| Crystal | Symmetry | System | Functional | Remark | Peak τ-scaled power factor σS²/τ at room temperature [×10¹⁰ W/(m K² s)] | Peak τ-scaled power factor σS²/τ at 600 K [×10¹⁰ W/(m K² s)] | Peak τ-scaled power factor σS²/τ at 900 K [×10¹⁰ W/(m K² s)] |
|---|---|---|---|---|---|---|---|
| Ca4Sb2Te | I-42d | conduction-band electrons | r2SCAN with spin–orbit coupling | The undoped crystal's own electrons and holes change the coefficient by 10 μV/K or more up to 10¹⁸ per cm³ at 900 K, and the second set's often at heavier doping and lower temperature too. Those values hang on the gap, and on giving electrons and holes the same relaxation time. r2SCAN usually makes a gap too narrow. HSE06 gives these bands a gap of 1.66 eV | 23 | 44 | 53 |
| zinc dicyanamide | Pnma | hole transport | HSE06 with spin–orbit coupling | The holes are so heavy that they may hop rather than move in bands, which the calculation assumes | 12 | 12 | 12 |
| PbFCl-type barium hydride bromide | - | conduction-band electrons | r2SCAN with spin–orbit coupling | - | 3.2 | 8.9 | 16 |
| BaYCuTeSe2 | Cmcm | electrons | r2SCAN with spin–orbit coupling | The undoped crystal's own electrons and holes change the coefficient by 10 μV/K or more up to 10¹⁸ per cm³ at 900 K, and the second set's often at heavier doping and lower temperature too. Those values hang on the gap, and on giving electrons and holes the same relaxation time. r2SCAN usually makes a gap too narrow. HSE06 gives these bands a gap of 1.32 eV | 4.2 | 11 | 20 |
| SrCaGeS4 | P21/m | holes | HSE06 with spin–orbit coupling | - | 9.0 | 19 | 25 |
| In2YbSe4 | Cccm | conduction-band electrons | HSE06 with spin–orbit coupling | - | 14 | 31 | 43 |
| w-boron arsenide | - | conduction-band electrons | HSE06 with spin–orbit coupling | - | 30 | 97 | 180 |
| HgCu2SiS4 | I-42m | hole transport | r2SCAN with spin–orbit coupling | The undoped crystal's own electrons and holes change the coefficient by 10 μV/K or more up to 10¹⁸ per cm³ at 600 K and up to 10¹⁹ at 900 K, and the second set's often at heavier doping and lower temperature too. Those values, of which some even have their sign reversed, hang on the gap, and on giving electrons and holes the same relaxation time. r2SCAN usually makes a gap too narrow. HSE06 gives these bands a gap of 1.56 eV | 26 | 64 | 81 |